Q: What does AM05 give for tetragonal Ag5Au (#123)?
A: The mean density of states in a window of roughly ±0.2 eV centred on EF is 0.247 states/eV per atom.

Q: What does r2SCAN give for orthorhombic Pd3Ti2(100) (#63) (21.1 Å slab)?
A: The specific surface energy is 1.98 J/m^2.

Q: What does PBEsol give for tetragonal SnTa2(001) (#139) (9.0 Å slab)?
A: The mean density of states in a window of roughly ±0.2 eV centred on EF is 0.901 states/eV per atom.

Task: estimate the PBEsol+DMFT result for Sn substituting for Co in MnCo2Ge (Fm-3m) (1 in 16).
Answer: max. long-lived d moment (PM state) 3.460 Bohr magnetons and largest instantaneous d-electron local moment 3.628 Bohr magnetons

Q: What does HISS give for an atomically thin sheet of monoclinic ZrS2Br2 (#12) (number of layers: 1)?
A: The calculated bandgap is 2.93 eV.

Q: What does r²SCAN+rVV10 give for orthorhombic Mo8WTa3(001) (#71) (14.3 Å slab)?
A: The mean density of states in a window of roughly ±0.2 eV centred on EF is 0.648 states/eV per atom.

Task: estimate the HSE06 result for the (100) surface of La2Sc2Bi2P (I4/mmm) (7.3 Å film).
Answer: mean density of states in a window of roughly ±0.2 eV centred on EF 0.811 states/eV per atom

Q: What does PET-OMat-S (machine-learned potential) give for a substitutional Ge impurity at the Ga site (9-fold site) in monoclinic AlGa2Sr2 (#12) (1 in every 12 substituted)?
A: The substitution energy E_sub is -0.54 eV.

Task: estimate the PBEsol result for antiperovskite Mn4N (remark: doubtful).
Answer: total magnetic moment per atom 0.29 μB per atom
Experimentally, Mn4N (Pm-3m) has a saturation moment per atom of 0.192 μB (0 K).

Q: What does r2SCAN give for Ca5S4Se (C2/m)?
A: The volume per atom is 23.8 Å^3/atom.

Task: estimate the LDA result for the (100) surface of Zn5SeTe4 (I-4m2) (4.2 Å film) (remark: doubtful: it includes the strain energy of another functional's geometry).
Answer: specific surface energy 0.44 J/m^2

Q: What does PBEsol give for triclinic CoLaN3(100) (#2) (16.2 Å slab)?
A: The valence band maximum below the vacuum level is 2.89 eV.

Q: What does PBEsol give for Ga substituting for C (site 1 of 2) in K3ReC4N4O2 (P-1) (1 in 8) (remark: doubtful: the cell isn't fully relaxed)?
A: The M_tot per cell is 1 Bohr magnetons and the maximum atom-resolved spin moment is 0.606 Bohr magnetons.

Task: estimate the PBEsol result for Zr2Sc4CoBi2 (Amm2).
Answer: volume per atom 21.5 Å^3/atom

Q: What does r2SCAN give for a substitutional Sn impurity at the Ti site in cubic Laves phase Cr2Ti (1 in every 8 substituted)?
A: The mean density of states in a window of roughly ±0.4 eV centred on EF is 0.654 states/eV per atom.

Q: What does r2SCAN give for a neutral Ca vacancy in orthorhombic GaLaCaSi (#38) (28-atom cell, μi = μi(pure element))?
A: The energy of formation is 2.56 eV.